Calculated properties

Calculations on MnAuO3 (P2_1/m, No. 11) with r2SCAN+rVV10 (remark: not the ground state) yield a hole mass (harmonic mean over directions) of 2.132 m_e and a largest spin moment on one atom of 3.385 μB.
Calculations on MoW2Ni3P3 (Amm2, No. 38) with MACE-MPA-0 (machine-learned potential) yield an energy of formation of -0.4 eV/atom.
Calculations on Sb at the Te position in Cs2TeI4 (I4/mmm, No. 139) (1 in 4) with PBEsol yield a net spin moment of the cell of 1 μB and a largest spin moment on one atom of 0.486 μB.
Calculations on a (11-20)-oriented SrPdP surface (P6_3/mmc, No. 194) (4.1 Å film) with TM (remark: doubtful) yield a density of states within about 0.2 eV of the Fermi level of 0.766 states/eV per atom.
With PBEsol, we obtain for CaLaAgTe3 (Cmcm, No. 63) an energy of formation of -1.2 eV/atom.
Calculations on N at the O position (site 1 of 4) in HfNb3O8 (R-3m, No. 166) (12.5% N) with PBEsol+DMFT yield a largest lasting moment of a d shell in the paramagnet of 0.904 μB and a largest instantaneous moment of a d shell of 1.501 μB.
Calculations on a (110)-oriented CrPt5 surface (P4/mmm, No. 123) (5.7 Å film) with PBEsol (remark: doubtful) yield a surface energy of 2.3 J/m2.
Calculations on a neutral Sr-site vacancy (3-fold site) in Sr5BiAs2 (I4/mcm, No. 140) (32-atom cell, from the pure elements) with optB88-vdW (remark: doubtful: it includes the strain energy of another functional's geometry) yield a defect formation energy of 1.8 eV.
Calculations on a (110)-oriented Fe5Pt4Pd surface (P4/mmm, No. 123) (3.8 Å film) with PBEsol yield a mean distance to the nearest neighbour of 2.544 Å, a distance between the film's outermost nuclei of 1.883 Å and a shortest distance between two atoms of 2.496 Å.
With r2SCAN+rVV10, we obtain for a (100)-oriented Rb2MgCl2I2 surface (I4/mmm, No. 139) (10.2 Å film) an ionization energy of 5.7 eV.
With r2SCAN+D3(BJ)-ATM, we obtain for a neutral Si-site vacancy in Sr3VSi2O8 (P-3m1, No. 164) (42-atom cell) a net spin moment of the cell of 5 μB and a largest spin moment on one atom of 1.273 μB.
With r2SCAN+rVV10, we obtain for Cu2CrSe4 (I-42m, No. 121) a lattice constant a of 5.380 Å, a lattice constant c of 10.55 Å, a density of 5.386 g/cm³, a mean distance to the nearest neighbour of 2.290 Å and a mean spacing of the layers of 5.273 Å.